Calculated properties

Compound & System & Theory & Remark & Result \\
\hline
aqueous [Ge(H2PO4)(OH)(H2O)] & trigonal pyramidal, singlet, ligand bound by 1 phosphoryl O, protonated at phosphoryl O ×2; ligand, in any protonation state: phosphate & B3LYP-D4/C-PCM with no outer waters & - & length of the O–H bond to the most positive H atom 0.973 Å; zero point energy E_ZP 200.3 kJ mol⁻¹; ligancy of Ge 3 \\
Ni(H2O2)(O2)(H2O)4⁺ (aq) & octahedral, quartet, ligand bound by 1 O and 1 OH, protonated at O and coordinated O; ligand, in any protonation state: peroxide & B3LYP-D4/C-PCM with no outer waters & a ligand is largely a radical, so the oxidation state is only formal & length of the O–H bond to the most positive H atom 0.975 Å; zero point energy E_ZP 348.3 kJ mol⁻¹; ligancy of Ni 6 \\